First-principles data

SrAg9Al2 (321) (space group I4_1/amd) / r²SCAN / surface energy γ 0.9 J/m2
Sr3CaRhO6 (12-32) (space group R-3c) / r²SCAN / surface energy γ 1.2 J/m2
K4ZnP2 (10-11) (space group R-3m) / r²SCAN / surface energy γ 0.2 J/m2
Al5Si (131) (space group Cmmm) / r²SCAN / surface energy γ 0.8 J/m2
CePdPtGe2 (space group P4/nmm), (100) surface / r²SCAN / surface energy γ 1.2 J/m2
Sc2SeS (01-12) (space group R3m) / r²SCAN / surface energy γ 0.9 J/m2
Sr2AlNbO6 (210) (space group Fm-3m) / r²SCAN / surface energy γ 1.5 J/m2
FeCoB (space group Fmmm), (103) surface / r²SCAN / surface energy γ 2.8 J/m2